Compound, Case, Functional, Remark, Defect-induced shift in the Si 2p binding energy of the same atom [eV]
nitridated SiO2 on Si0.75Ge0.25(110) strained to Si, Si atom (bonded to 2 Si at 2.35 to 2.37 Å and 1 Ge at 2.42 Å; 0.0 Å from the defect's centre; 0.6 Å into the Si0.75Ge0.25 from the interface) at a Si dangling bond (backed by two Si and one Ge) (charge -1; 0.6 Å into the Si0.75Ge0.25 from the interface) in a stack, r2SCAN ΔSCF on HSE06 geometries, atoms' shifts narrowly missed their lab check; one small model of the interface; the frozen core made Si's shifts 12% too large in test molecules, -1.47